DFT results

According to r2SCAN ΔSCF on r2SCAN+rVV10 geometries, a C atom (in C4H12HfO4; bonded to 3 H and O; C-O 1.45 Å) of reacted Hf(OMe)4 (split into C3H9HfO3 (on O) and CH3O (on Si)) on SiO2 (amorphous, 4.1 surface F per nm²) (surface concentration Γ = 0.69 nm⁻²) (remark: its lab check passed, but had no case like this; one small patch, and a learned potential made the glass; the surface is metastable, as it has a lower form; other products may be lower) has a core-level C 1s binding energy (from the vacuum level of the adsorbate-free surface, calibrated to one measured line) of 292.22 eV.
According to r2SCAN ΔSCF on r2SCAN+rVV10 geometries, a C atom (in CH3Al; bonded to 3 H and Al) of reacted AlHMe2 (split into CH3Al (on Mo), H (on Mo) and CH3 (on Mo)) on clean Mo(110) (surface concentration Γ = 0.89 nm⁻²) (remark: its lab check passed, but had no case like this; other products may be lower; a charge-transfer final state, so the main line may lie higher) has a core-level C 1s binding energy (from the Fermi level, calibrated to one measured line) of 283.29 eV.